1. wurtzite GaN with Y on 16.7% of the cation sites, (0001) film at 0% biaxial strain, one quasi-random Ga40Y8N48 cell: HSE06 on r2SCAN+rVV10 geometries (remark: this method missed its lab check) calculated band gap (counting any defect levels) 3.16 eV
2. wurtzite AlN co-doped with Mg (25% of cation sites) and Ta (12.5% of cation sites), Al30Mg12Ta6N48 SQS (one configuration), (0001) film strained biaxially by -1%, homogeneous +P to -P or reverse switching through the layered hexagonal structure: HSE06 on r2SCAN+rVV10 geometries calculated band gap (at the transition state) 1.59 eV
3. a parallel bilayer of MoS2 in AbA BcB stacking, at +1% biaxial strain, sites lettered from the bottom, anions in capitals: rev-vdW-DF2 with spin-orbit coupling (remark: not checked against measurements) calculated band gap 1.03 eV
4. Zr-doped SrTiO3 perovskite (1 Zr replacing Ti per 4 f.u.), (111) film, -2% epitaxial strain, P1 structure: DD-PBE0 on r2SCAN+rVV10 geometries (remark: not checked against measurements; for one orientation of the dopants) calculated band gap 3.71 eV
5. polar Pca2₁ HfO2 containing Ca on 3.12% of cation sites together with compensating O-site vacancies on 1.56% of O sites, (111) film, +2% epitaxial strain, one Hf31CaO63 SQS supercell: LDA (remark: not checked against measurements) calculated band gap (counting any defect levels) 3.61 eV
6. t-HfO2:B (P42/nmc) with 6.25% B on the cation sublattice and 1.56% charge-compensating V_O on the O sublattice, fully relaxed, single Hf30B2O63 SQS: HSE06 (remark: not checked against measurements; the tetragonal cell is distorted, and is tetragonal only on average) calculated band gap (counting any defect levels) 5.94 eV
7. HfO2:Ce (Pca2₁, Ce on 6.25% of cation sites), (001) film, +2% epitaxial strain, one Hf30Ce2O64 SQS supercell: r2SCAN+rVV10 (remark: not checked against measurements) calculated band gap (counting any defect levels) 2.27 eV
8. sphalerite-structure GaN:In (41.7 at.% of cations), fully relaxed, single Ga28In20N48 SQS: LDA (remark: the same calculation in HSE06 missed its lab check) calculated band gap (counting any defect levels) 0.73 eV
9. Pca2₁ HfO2 with Gd on 3.12% and Ta on 3.12% of the cation sites, zero stress, single Hf30GdTaO64 SQS, homogeneous polarization switching via Pbcm, O ions crossing the cation planes: HSE06 on r2SCAN+rVV10 geometries (remark: 4f levels left out) calculated band gap (at the transition state) 5.39 eV
10. polar Pca21 ZrO2 containing 6.25 La atoms per 100 cation sites and 1.56 compensating vacancies per 100 O sites (dopants successively filling adjacent cation sheets normal to [001]), uniform switching with interconversion of polar and spacer layers, Zr30La2O63 supercell, no external stress: HSE06 on r2SCAN+rVV10 geometries calculated band gap (at the transition state) 5.06 eV
11. wurtzite GaN co-doped with Zn (12.5% of cation sites) and Sn (12.5% of cation sites), fully relaxed, single Ga36Zn6Sn6N48 SQS: PBEsol (remark: the same calculation in HSE06 missed its lab check) calculated band gap (counting any defect levels) 0.49 eV
12. perovskite SrHfO3, (110) film at +2% biaxial strain, space group Pnma: DD-PBE0 on r2SCAN+rVV10 geometries (remark: not checked against measurements) calculated band gap 6.17 eV
13. monoclinic (P21/c) Hf0.5Zr0.5O2 with La on 3.12% of the cation sites, Gd on 3.12% of the cation sites and compensating vacancies on 1.56% of the O sites, stress-free, one quasi-random Hf15Zr15LaGdO63 cell: HSE06 (remark: not checked against measurements; 4f levels left out) calculated band gap (counting any defect levels) 5.15 eV
14. anatase TiO2 with 1 Ce for Ti in 16 formula units, stress-free, space group C2: LDA (remark: not checked against measurements) calculated band gap 2.07 eV
15. Zr-doped SrTiO3 perovskite (6 Zr replacing Ti per 8 f.u.), one SQS supercell relaxed to zero stress, P21 symmetry: PBEsol (remark: not checked against measurements) calculated band gap 3.03 eV
16. polar orthorhombic (Pca21) ZrO2 with Y on 6.25% of the cation sites, Ge on 3.12% of the cation sites and compensating vacancies on 1.56% of the O sites, stress-free, one quasi-random Zr29Y2GeO63 cell, lowest unconstrained path found for polarization reversal in 32 formula units: HSE06 on r2SCAN+rVV10 geometries calculated band gap (at the transition state) 5.24 eV